Computed values

* Ru(0001) (clean surface), surface Ru atom (bonded to 9 Ru, and to Hf of the adsorbate; 0.1 Å below the adsorbate-free surface's top heavy atom) beside intact adsorbed Hf(OtBu)4, θ = 0.63 nm⁻²: r²SCAN on r²SCAN+rVV10 geometries ground-state partial charge on Ru from Bader analysis -0.37 e, Bader charge of Ru with the core hole (hole charge included) -0.63 e